Q: What does transition-state theory on r²SCAN+rVV10 give for the reaction MoF6 → MoF5* + F* on aminated monoclinic HfO2(001), with 3.8 bridging NH2 and 3.8 bridging OH per nm² (1.06 nm² cell, gas at 10 Pa) (remark: this method missed its lab check on sticking probabilities; includes a surface proton's move; other bonds change too; the product can fall back, so it assumes a further step that takes 1 s; the slab has a lower form)?
A: The common logarithm of the net per-site reaction rate in s⁻¹ at 150 °C, competition from other reactions ignored is 4.2, the common logarithm of the net per-site reaction rate in s⁻¹ at 250 °C, competition from other reactions ignored is 4.2, the common logarithm of the net per-site reaction rate in s⁻¹ at 350 °C, competition from other reactions ignored is 3.6 and the common logarithm of the net per-site reaction rate in s⁻¹ at 450 °C, competition from other reactions ignored is 1.5.